Simulation summary

rev-vdW-DF2 predicts that an AbA CaC AbA CaC AbA BcB-stacked 6-layer MoS₂ (sites labeled bottom to top, uppercase for anions and lowercase for cations) (remark: not checked against measurements) has a mean electrostatic potential at the atomic positions in layer 2 referenced to that in layer 1 (bottom layer counted first) of 70.4 mV, a mean electrostatic potential at the atomic positions in layer 3 referenced to that in layer 2 (bottom layer counted first) of -60.4 mV, a mean electrostatic potential at the atomic positions in layer 4 referenced to that in layer 3 (bottom layer counted first) of 60.6 mV, a mean electrostatic potential at the atomic positions in layer 5 referenced to that in layer 4 (bottom layer counted first) of -62.4 mV and a mean electrostatic potential at the atomic positions in layer 6 referenced to that in layer 5 (bottom layer counted first) of -71.6 mV.